Computed values

r2SCAN predicts that the Rh interstitial (Rh_i) in alpha-alumina (total spin moment of 2 μB in the +1 charge state and 1 μB in the 0 charge state) (remark: such energies were too low in their lab check) has a vertical emission energy for radiative electron capture at charge state +1 of 0.35 eV, a Franck-Condon photoionization energy for electron release from charge 0 of 4.56 eV, a vertical emission energy for radiative capture of a hole by the defect in charge state 0 of 2.59 eV and a vertical photoionisation energy for hole release from charge state +1 of 6.80 eV.
r2SCAN predicts that Mo incorporated on the Hf sublattice (Mo_Hf) in baddeleyite-type hafnium oxide (total spin moment of 1 μB in the +1 charge state and 2 μB in the 0 charge state) (remark: the host also self-traps holes; such energies were too low in their lab check) has a vertical emission energy for radiative capture of a hole by the defect in charge state 0 of 1.13 eV and a vertical photoionisation energy for hole release from charge state +1 of 2.97 eV.
DD-r2SCAN gives N incorporated on the O sublattice (N_O) in β-gallium oxide (C2/m) (at the O site with 3 Ga neighbors (average distance 1.91 Å), spin moment 1 μB in the +2 charge state and 0 μB in the +1 charge state, with the +1 charge state in a metastable structure) (remark: such values missed their lab check) a vertical emission energy for radiative electron capture at charge state +2 of 0.95 eV and a Franck-Condon photoionization energy for electron release from charge +1 of 4.63 eV.
HSE06 predicts that Nb incorporated on the Ga sublattice (Nb_Ga) in CuAu-type InGaAs2 (total spin moment of 1 μB in the +1 charge state and 2 μB in the 0 charge state) (remark: such energies were too low in their lab check) has a vertical emission energy for radiative electron capture at charge state +1 of 0.12 eV, a Franck-Condon photoionization energy for electron release from charge 0 of 0.36 eV, a vertical emission energy for radiative capture of a hole by the defect in charge state 0 of 0.27 eV and a vertical photoionisation energy for hole release from charge state +1 of 0.51 eV.
r2SCAN gives Mg on Si's site next to Sn on Si's site in alpha-quartz SiO2 (P3221) (net spin 0 μB at charge 0 and 1 μB at charge -1) (remark: it has rearranged away from the named sites; a lower electronic state was found; such energies were too low in their lab check) a vertical emission energy for radiative electron capture at charge state 0 of 0.76 eV and a vertical photoionisation energy for hole release from charge state 0 of 5.85 eV.
DD-r2SCAN gives Pd incorporated on the Zn sublattice (Pd_Zn) in wurtzite zinc oxide (P6_3mc) (total spin moment of 2 μB in the +2 charge state and 3 μB in the +1 charge state) (remark: a lower electronic state was found; such values missed their lab check) a vertical emission energy for radiative electron capture at charge state +2 of 1.38 eV and a vertical photoionisation energy for hole release from charge state +2 of 1.97 eV.
HSE06 gives substitutional Cu (Cu_Ge) in α-germanium (total spin moment of 1 μB in the 0 charge state and 2 μB in the -1 charge state) (remark: the spin is unsure; such energies were too low in their lab check) a vertical emission energy for radiative electron capture at charge state 0 of 0.60 eV, a Franck-Condon photoionization energy for electron release from charge -1 of 0.68 eV, a vertical emission energy for radiative capture of a hole by the defect in charge state -1 of 0.11 eV and a vertical photoionisation energy for hole release from charge state 0 of 0.19 eV.
DD-r2SCAN gives W incorporated on the Hf sublattice (W_Hf) in monoclinic HfZrO4 (HZO) (Pc) (total spin moment of 0 μB in the +2 charge state and 1 μB in the +1 charge state) (remark: such values missed their lab check) a vertical emission energy for radiative electron capture at charge state +2 of 2.00 eV and a Franck-Condon photoionization energy for electron release from charge +1 of 3.99 eV.